* Ba1 Cu1 Ge1 Sr1 (R3m), (11$\bar{2}$0) face, film thickness 10.8 Å: HSE06 electronic DOS in a window of about ±0.2 eV centered on the Fermi energy 0.411 states/eV per atom
* N4 Nb1 Zr3 (R$\bar{3}$m), Mo at the Nb position (MoNb), substitution level 1/4: r²SCAN+SOC substitution energy 1.73 eV
* Zr2TiS4Se2 (Cm): LDA (remark: doubtful: the gap is so narrow that the bands may be inverted) conduction-band effective mass 0.67 m₀
* Bi1 Se5 Y6 (C2/m), (010) face, film thickness 12.3 Å: r²SCAN specific surface energy 0.90 J/m^2
* As2 S1 Se3 Sr1 (P1): TM (remark: doubtful) harmonic mean of the directional hole effective masses 1.282 m₀
* In4 Lu1 Ni2 Y1 (Amm2): r²SCAN+rVV10 enthalpy of formation -0.53 eV/atom
* hexagonal yttrium oxide (P$\bar{3}$m1), Rh at the Y position (RhY), substitution level 1/12: rev-vdW-DF2 computed largest spacing between adjacent energy levels near the Fermi level 1.883 eV, computed energy separation between the highest filled and lowest empty states 1.883 eV [experiment: undoped Y2O3 (cubic, Ia-3): band gap 5.6 eV]
* Ag1 Au1 O4 Pd2 (P2/m), S at the O position (SO) (3-fold site), substitution level 1/12: HSE06 computed largest spacing between adjacent energy levels near the Fermi level 0.799 eV, computed energy separation between the highest filled and lowest empty states 0.799 eV
* Ga2 Ge2 Y5 (Cm): r²SCAN mean shortest distance from Ga to any other atom 2.610 angstrom, mean shortest distance from Ge to any other atom 2.610 angstrom
* C3 Hf2 Ta2 (R3m), neutral interstitial Hf ($\mathrm{Hf_{i}}$), 28 atoms per supercell, pure elements as reference: r²SCAN E$_{form}$ 8.60 eV
* Ru7 Si6 Zr4 (Im$\bar{3}$m), Ta at the Zr position (TaZr), substitution level 1/8: HSEsol electronic DOS in a window of about ±0.4 eV centered on the Fermi energy 0.394 states/eV per atom
* silver aluminum sulfide (Pna2$_1$), (100) face, film thickness 6.6 Å: r²SCAN computed bandgap energy 2.53 eV [experiment: bulk AgAlS2 (chalcopyrite, I-42d): band gap 3.13 eV]